Simulation summary

Crystal & Space group & System & Method & Calculated band gap of the bands used, negative for an overlap [eV] \\
\hline
Tl$_{2}$TiCl$_{6}$ & Fm$\bar{3}$m & temperature: 600, doping: 21 & r2SCAN's bands with HSE06's correction to the gap (without spin-orbit coupling) & 3.00 \\
GaGe$_{2}$Te & R3m & temperature: 300, doping: 20 & r2SCAN's bands with HSE06's correction to the gap (without spin-orbit coupling) & 0.85 \\
kesterite-type Cu$_{2}$ZnSiTe$_{4}$ & - & temperature: 600, doping: 20 & r2SCAN meta-GGA & 0.75 \\
Li3CuS2 & P-4m2 & temperature: 300, doping: 19 & r2SCAN's bands with HSE06's correction to the gap (without spin-orbit coupling) & 3.37 \\
Au2BrCl & I41md & temperature: 300, doping: 19 & r2SCAN's bands with HSE06's correction to the gap (without spin-orbit coupling) & 2.27 \\